First-principles data

We ran DD-r2SCAN on a germanium substitutional on cadmium in cadmium telluride (net spin 0 μB at charge +2 and 1 μB at charge +1) (remark: such values missed their lab check) and found that its relaxation energy (charge +2, from the geometry of charge +1) is 0.37 eV, its Huang Rhys factor (charge +2, from the geometry of charge +1) is 26, its effective phonon energy (charge +2, along the +2/+1 configuration coordinate) is 14 meV, its relaxation energy (charge +1, from the geometry of charge +2) is 0.41 eV, its Huang Rhys factor (charge +1, from the geometry of charge +2) is 30 and its effective phonon energy (charge +1, along the +2/+1 configuration coordinate) is 13 meV. We ran DD-r2SCAN on an arsenic substitutional on silicon neighboring an aluminum substitutional on silicon in quartz (silica) in P3221 (net spin 1 μB at charge +1 and 0 μB at charge 0) (remark: such values missed their lab check) and found that its relaxation energy (charge +1, from the geometry of charge 0) is 1.48 eV, its Huang Rhys factor (charge +1, from the geometry of charge 0) is 28, its effective phonon energy (charge +1, along the +1/0 configuration coordinate) is 45 meV, its relaxation energy (charge 0, from the geometry of charge +1) is 1.81 eV, its Huang Rhys factor (charge 0, from the geometry of charge +1) is 29 and its effective phonon energy (charge 0, along the +1/0 configuration coordinate) is 56 meV. When a tin substitutional on gallium neighboring a manganese substitutional on gallium in gallium nitride (net spin 3 μB at charge +2 and 4 μB at charge +1) is calculated with DD-r2SCAN (remark: the pair isn't bound at some charges; such values missed their lab check), the relaxation energy (charge +2, from the geometry of charge +1) is 0.57 eV, the Huang Rhys factor (charge +2, from the geometry of charge +1) is 11, the effective phonon energy (charge +2, along the +2/+1 configuration coordinate) is 44 meV, the relaxation energy (charge +1, from the geometry of charge +2) is 0.70 eV, the Huang Rhys factor (charge +1, from the geometry of charge +2) is 13 and the effective phonon energy (charge +1, along the +2/+1 configuration coordinate) is 47 meV. We ran HISS on Sn on Si's site next to interstitial F in diamond cubic Si in Fd-3m (net spin 0 μB at charge +1 and 1 μB at charge 0, in a metastable form at charge +1) (remark: it has rearranged away from the named sites; one charge is never the lowest (negative U); the pair isn't bound at some charges; such values missed their lab check) and found that its relaxation energy (charge +1, from the geometry of charge 0) is 0.16 eV, its Huang Rhys factor (charge +1, from the geometry of charge 0) is 12, its effective phonon energy (charge +1, along the +1/0 configuration coordinate) is 13 meV, its effective phonon energy (charge 0, along the +1/0 configuration coordinate) is 12 meV and its emission width at 0 K (hole capture at charge 0) is 0.11 eV. We ran r2SCAN on a tantalum substitutional on hafnium neighboring a nitrogen substitutional on oxygen in monoclinic hafnium oxide in P21/c (on the O site with 4 Hf neighbours at a mean 2.20 Å, net spin 0 μB at charge 0 and 1 μB at charge -1) (remark: such values missed their lab check) and found that its relaxation energy (charge 0, from the geometry of charge -1) is 0.74 eV, its Huang Rhys factor (charge 0, from the geometry of charge -1) is 14, its effective phonon energy (charge 0, along the 0/-1 configuration coordinate) is 44 meV and its effective phonon energy (charge -1, along the 0/-1 configuration coordinate) is 40 meV. We ran HSE06 on a nickel substitutional on gallium in gallium antimonide (net spin 2 μB at charge -1 and 1 μB at charge -2) (remark: such values missed their lab check) and found that its relaxation energy (charge -1, from the geometry of charge -2) is 0.12 eV, its Huang Rhys factor (charge -1, from the geometry of charge -2) is 11, its effective phonon energy (charge -1, along the -1/-2 configuration coordinate) is 10 meV, its relaxation energy (charge -2, from the geometry of charge -1) is 0.11 eV, its Huang Rhys factor (charge -2, from the geometry of charge -1) is 11 and its effective phonon energy (charge -2, along the -1/-2 configuration coordinate) is 10 meV. When a zinc substitutional on silicon in 4H-silicon carbide (on the hexagonal site of Si, net spin 3 μB at charge +1 and 2 μB at charge 0) is calculated with DD-r2SCAN (remark: the spin is unsure; such values missed their lab check), the relaxation energy (charge +1, from the geometry of charge 0) is 0.31 eV, the Huang Rhys factor (charge +1, from the geometry of charge 0) is 5.9, the effective phonon energy (charge +1, along the +1/0 configuration coordinate) is 42 meV, the relaxation energy (charge 0, from the geometry of charge +1) is 0.34 eV, the Huang Rhys factor (charge 0, from the geometry of charge +1) is 6.2 and the effective phonon energy (charge 0, along the +1/0 configuration coordinate) is 46 meV. We ran DD-r2SCAN on a boron substitutional on beryllium in wurtzite beryllium oxide (net spin 1 μB at charge 0 and 0 μB at charge -1) (remark: one charge is never the lowest (negative U); such values missed their lab check) and found that its relaxation energy (charge 0, from the geometry of charge -1) is 2.69 eV, its Huang Rhys factor (charge 0, from the geometry of charge -1) is 29, its effective phonon energy (charge 0, along the 0/-1 configuration coordinate) is 87 meV, its relaxation energy (charge -1, from the geometry of charge 0) is 2.63 eV, its Huang Rhys factor (charge -1, from the geometry of charge 0) is 25 and its effective phonon energy (charge -1, along the 0/-1 configuration coordinate) is 100 meV. When Ni on Y's site in cubic Y2O3 in Ia-3 (on the Y site with 6 O neighbours at a mean 2.28 Å, net spin 1 μB at charge -2 and 0 μB at charge -3, in a metastable form at charge -3) is calculated with HSE06 (remark: it has rearranged away from the named sites; a lower electronic state was found; one charge would lose its carrier to a band; such values missed their lab check), the relaxation energy (charge -2, from the geometry of charge -3) is 1.41 eV and the relaxation energy (charge -3, from the geometry of charge -2) is 1.65 eV. When a palladium substitutional on titanium in antiferrodistortive strontium titanate (net spin 0 μB at charge 0 and 1 μB at charge -1) is calculated with HISS (remark: depends on the cell's size; may include a distortion of the host itself; such values missed their lab check), the relaxation energy (charge 0, from the geometry of charge -1) is 1.33 eV, the Huang Rhys factor (charge 0, from the geometry of charge -1) is 39, the effective phonon energy (charge 0, along the 0/-1 configuration coordinate) is 28 meV, the relaxation energy (charge -1, from the geometry of charge 0) is 1.40 eV, the Huang Rhys factor (charge -1, from the geometry of charge 0) is 40 and the effective phonon energy (charge -1, along the 0/-1 configuration coordinate) is 30 meV. We ran r2SCAN on an iridium substitutional on zirconium in m-zirconia (net spin 4 μB at charge +3 and 3 μB at charge +2) (remark: the spin is unsure; one charge would lose its carrier to a band; from an extrapolated curve; such values missed their lab check) and found that its relaxation energy (charge +3, from the geometry of charge +2) is 0.81 eV and its Huang Rhys factor (charge +3, from the geometry of charge +2) is 22. When Cr on Ga's site in CuAu-I ordered InGaAs2 in P-4m2 (net spin 3 μB at charge 0 and 4 μB at charge -1) is calculated with HSE06 (remark: such values missed their lab check), the relaxation energy (charge 0, from the geometry of charge -1) is 0.15 eV, the Huang Rhys factor (charge 0, from the geometry of charge -1) is 12, the effective phonon energy (charge 0, along the 0/-1 configuration coordinate) is 11 meV, the relaxation energy (charge -1, from the geometry of charge 0) is 0.15 eV, the Huang Rhys factor (charge -1, from the geometry of charge 0) is 12 and the effective phonon energy (charge -1, along the 0/-1 configuration coordinate) is 11 meV. We ran HSE06 on a palladium substitutional on titanium in rutile titanium dioxide (net spin 2 μB at charge +2 and 1 μB at charge +1) (remark: the same atoms are lower as another defect; depends on the cell's size; from an extrapolated curve; such values missed their lab check) and found that its relaxation energy (charge +2, from the geometry of charge +1) is 0.98 eV and its Huang Rhys factor (charge +2, from the geometry of charge +1) is 36. We ran r2SCAN on a cobalt substitutional on magnesium in magnesium oxide (net spin 2 μB at charge +1 and 3 μB at charge 0, in a metastable form at charge +1) (remark: a lower electronic state was found; such values missed their lab check) and found that its relaxation energy (charge +1, from the geometry of charge 0) is 1.15 eV, its Huang Rhys factor (charge +1, from the geometry of charge 0) is 17, its effective phonon energy (charge +1, along the +1/0 configuration coordinate) is 59 meV, its relaxation energy (charge 0, from the geometry of charge +1) is 1.37 eV, its Huang Rhys factor (charge 0, from the geometry of charge +1) is 20 and its effective phonon energy (charge 0, along the +1/0 configuration coordinate) is 62 meV. When a vacant silicon site neighboring a phosphorus substitutional on silicon in zinc-blende SiGe (an ordered alloy, net spin 2 μB at charge -1 and 1 μB at charge -2) is calculated with HSE06 (remark: the same atoms are lower as another defect; the spin is unsure; such values missed their lab check), the relaxation energy (charge -1, from the geometry of charge -2) is 0.18 eV, the Huang Rhys factor (charge -1, from the geometry of charge -2) is 15, the effective phonon energy (charge -1, along the -1/-2 configuration coordinate) is 12 meV, the relaxation energy (charge -2, from the geometry of charge -1) is 0.16 eV, the Huang Rhys factor (charge -2, from the geometry of charge -1) is 14 and the effective phonon energy (charge -2, along the -1/-2 configuration coordinate) is 12 meV. When a vacancy of N in BN in F-43m (net spin 1 μB at charge +2 and 0 μB at charge +1) is calculated with HSE06 (remark: such values missed their lab check), the relaxation energy (charge +2, from the geometry of charge +1) is 1.09 eV, the Huang Rhys factor (charge +2, from the geometry of charge +1) is 12, the effective phonon energy (charge +2, along the +2/+1 configuration coordinate) is 86 meV, the relaxation energy (charge +1, from the geometry of charge +2) is 1.03 eV, the Huang Rhys factor (charge +1, from the geometry of charge +2) is 11 and the effective phonon energy (charge +1, along the +2/+1 configuration coordinate) is 86 meV.